bare m-ZrO₂(-111) surface, surface Zr atom (bonded to 6 O, and to N of the adsorbate; 1.4 Å below the adsorbate-free surface's top heavy atom; one of 2 alike) beside intact adsorbed benzotriazole, θ = 0.75 nm⁻² by r2SCAN ΔSCF on r2SCAN+rVV10 geometries (remark: its lab check passed, but had no case like this; less sure for a transition metal in a compound) -> Zr 3d5/2 binding energy shift relative to the substrate peak 0.07 eV, initial-state component of the Zr 3d5/2 binding energy shift with respect to the substrate line 0.04 eV, Zr 3d5/2 final-state shift vs. the substrate line 0.03 eV